According to PET-OMat-S (machine-learned potential), Ag4Zn4AlGa3Te12 (P1) has a cell volume per atom of 31.0 Å³ per atom.